DFT results

A Ga atom (bonded to 4 O; 3.87 Å from the defect) at interstitial H (charge -1; as H on metal; nearest metals Ga at 1.6 Å, In at 2.5 Å, In at 2.5 Å, Zn at 2.6 Å and Ga at 2.6 Å) in a-InGaZnO₄ at a low density of 5.53 g/cm³ was studied in LAK on r²SCAN geometries (remark: such values missed their lab check; a learned potential made the glass; usually not the lowest form at this charge), where its ⁷¹Ga QCC (C_Q) equals 20.2 MHz.
A Ga atom (bonded to 4 O at 1.82 to 1.88 Å) in In-Ga-Zn oxide (amorphous, 2:1:2 metal atomic ratio) (undefected host, quenched structure no. 4) was studied in LAK on r²SCAN geometries (remark: such values missed their lab check; a learned potential made the glass; the sign means little, as η is near 1), where its ⁷¹Ga QCC (C_Q) equals -12.4 MHz.